Calculated properties

[optB88-vdW//rev-vdW-DF2] formation of cyclo[C(CH2C)CHCHCHCH]* and H* from cyclo[C(CH2CH)CHCHCHCH]* on the Ir(100) facet (remark: not checked against measurements): reaction energy with each species adsorbed separately = -0.10 eV
[DD-PBE0 on HSE06 geometries] wurtzite aluminium nitride (P63mc), nearest-neighbor Li_Al–O_N pair, charge +1, spin 1, about Cs symmetry, nucleus: Al with 4 N at 1.87 to 1.89 Å, 1.89 Å from the atom with the most spin, mean of 2 alike, the higher in isotropic coupling's size of 2 such: ²⁷Al nuclear quadrupole coupling constant (NQCC) = 3.77 MHz, spin density integrated over the atom's Voronoi cell = -0.003 electrons
[ωB97X-D3(BJ)] intermediate of the gas-phase ligand exchange Pt(CH2CHCH2)2 + SiH3N(CH3)2 → Pt(CH2CHCH2)(N(CH3)2) + SiH3CH2CHCH2, spin multiplicity 1, containing both the breaking and the forming bonds: scissile Pt–C bond distance = 2.22 Å, Pt–C Mayer BO (bond cleaved in the reaction) = 1.01, scissile Si–N bond distance = 2.20 Å, Si–N Mayer BO (bond cleaved in the reaction) = 0.40, r_Pt–N (bond formed during the reaction) = 2.07 Å, Pt-N MBO (bond formed on reaction) = 0.51
[r2SCAN] monoclinic gallium sesquioxide, nearest-neighbor Li_Ga–V_O pair, charge state -2, O site with 3 Ga neighbours at 1.84–1.94 Å and Ga site with 6 O neighbours at 1.94–2.07 Å (remark: such values missed their lab check, which had only other elements): ΔEB(Ga 2p) relative to the perfect crystal (initial state, mean of 2 atoms 2.4 Å from the defect centre) = -0.56 eV, ΔEB(Ga 2p) relative to the perfect crystal (initial state, mean of 2 atoms 3.1 Å from the defect centre) = -0.93 eV, defect-induced change in the 2p binding energy of one gallium atom 3.2 Å from the center of the defect (initial-state model, relative to the perfect crystal) = -0.84 eV, defect-induced change in the 2p binding energy of one gallium atom 3.7 Å from the center of the defect (initial-state model, relative to the perfect crystal) = -0.83 eV
[optB88-vdW on rev-vdW-DF2 geometries] clean RuAl(110), ordered monolayer of the alkyne C6H10 (R-C≡CH → RCC* + ½ H2, R = butyl), 5.32 molecules/nm², 2 per cell (remark: not checked against measurements; r2SCAN+rVV10's magnetism here may be an artefact): ΔE_rxn per molecule (vs uncoated surface + gas, negative if favourable) = -2.33 eV
[r2SCAN+rVV10] glassy In2O3, one H2O molecule, most stable location in one simulation box, center-to-nearest-atom distance in undisturbed glass: 2.22 Å, shortest contact: H···O 1.37 Å (remark: not checked against measurements; a learned potential made the glass; for the intact gas, which may also react with the glass): solution energy (relative to the free gas, negative if bound) = -1.14 eV, zero-point energy correction to the solution energy = 0.06 eV
[LC-ωPBE-D3(BJ)/SMD//B3LYP-D4] cleavage of Ge–O in Ge(GeH3)3–OGeH3 by HF2⁻ (aq.), native Ge oxide cluster model, 3 additional explicit water molecules, 1 M etchant, associative mechanism (remark: this method missed its lab check): Gibbs free energy of association of the separated reactants into the reactant complex at 25 °C = 24.6 kJ mol⁻¹, ΔG(INT) vs. separated reactants (adduct, 25 °C) = 38.8 kJ mol⁻¹, Gibbs energy of the second transition state relative to the separated reactants (Ge-F forms, Ge-O breaks and H transfer, 25 °C) = 64.1 kJ/mol, Gibbs energy ΔG of the post-reactive complex relative to the reactants at infinite separation (25 °C) = 22.5 kJ mol⁻¹
[rev-vdW-DF2] (101)-oriented alpha-cristobalite SiO2 with 4.9 Q3 Si-OH surface sites per nm², band of the twist of CH2 bonded to C and O (the higher in wavenumber of 2 such; one mode per cell) at the reacting site after the step O-HfCl3* + glycol → O-HfCl2(OCH2CH2OH)* + HCl (earlier: HfCl4 binds at O-H and loses Cl as HCl), lateral cell size 1.6 nm² (remark: such values missed their lab check in r2SCAN+rVV10; the product may have lower forms): band position (harmonic approximation) = 1254 cm⁻¹
[DD-PBE0 on HSE06 geometries] wurtzite GaN (P63mc), interstitial Rh, charge +2, spin 1/2, about Cs symmetry, nucleus: Ga with 4 N at 1.94 Å, 4.19 Å from the atom with the most spin: CQ(⁶⁹Ga) = 11.9 MHz, spin density integrated over the atom's Voronoi cell = 0.025 electrons
[RPBE//rev-vdW-DF2] the reaction Al(CH3)2* + ZrBr4* → Al(CH3)2Br* + ZrBr3* on Al-terminated D023-ZrAl3(110) (remark: this method puts whole depositions too far uphill): reaction energy with each species adsorbed separately = 0.30 eV
[HSE06 on r2SCAN geometries] gallium monoarsenide (GaAs) (F-43m), Zn_Ga at the As-core Lomer edge dislocation, Burgers vector 1/2⟨110⟩, line along ⟨110⟩, glide plane (001), core structure: 5/7 ring, one defect per 16.0 Å of line (remark: not checked against measurements; the crystal between the cell's cores is strongly sheared): lowest-formation-energy charge state in the dislocation core, EF − EV = 47% of Eg = -1 e, stable q (bulk site, EF 47% of the way from VBM to CBM) = -1 e
[LAK on r2SCAN geometries] amorphous In-Ga-Zn-O (In:Ga:Zn = 2:1:2), O atom (bonded to 1 In, 1 Ga and 1 Zn; to 1 In, 1 Ga and 2 Zn without the defect; 2.84 Å from the defect) at an O vacancy (charge +2; the missing O was bonded to 1 In, 1 Ga and 1 Zn; nearest metals Zn at 2.7 Å, Zn at 2.7 Å, Ga at 2.8 Å, In at 3.1 Å and Ga at 3.6 Å) (remark: such values missed their lab check; a learned potential made the glass; includes a lasting rearrangement of the glass; the sign means little, as η is near 1): nuclear quadrupole coupling constant C_Q of ¹⁷O = -4.38 MHz